Simulation summary

Cs2KHgInTeS3 (P21/c), S vacancy; the study of a defect in HSE06 (with r²SCAN's lattice and size correction); HSE06 donor ionization energy: 1.68 eV; depth of the deepest anion vacancy level from the nearest band edge (HSE06): 0.79 eV
Ta2IrAl3 (P4/mmm); r2SCAN; density ρ: 11.31 g/cm^3; E_hull (compound itself excluded from the hull): 120 meV/atom; E_coh: 6.17 eV per atom; DOS(EF): 0.30 per eV per atom